Simulation summary

At the PBEsol on HSE06 geometries level, a substitutional Tc impurity at the Zn site in wurtzite ZnO (P6_3mc, No. 186) (charge +3, spin 1, about C3v symmetry, nucleus: Zn with 4 O at 1.95 to 2.09 Å, 3.45 Å from the atom with the most spin, mean of 3 alike) (remark: the isotropic part lacks core polarization) shows an isotropic hyperfine coupling constant of ⁶⁷Zn of 5.74 MHz and an axial component (A∥ − A_iso)/2 of the ⁶⁷Zn hyperfine tensor of 0.54 MHz.
At the HSE06 hybrid DFT level, a pair made of an In monovacancy and N at the O position (VIn–NO) in IGZO (P2/m) (Ga and Zn ordered in rows, charge +1, spin 1/2, on the In site with 6 O at a mean 2.19 Å and the O site with 1 Ga and 3 In at a mean 2.15 Å, about C1 symmetry, nucleus: Zn with 4 O at 1.93 to 2.16 Å, 3.84 Å from the atom with the most spin) (remark: the isotropic part lacks core polarization) shows an isotropic hyperfine coupling constant of ⁶⁷Zn of 1.74 MHz and an axial component (A∥ − A_iso)/2 of the ⁶⁷Zn hyperfine tensor of 0.25 MHz.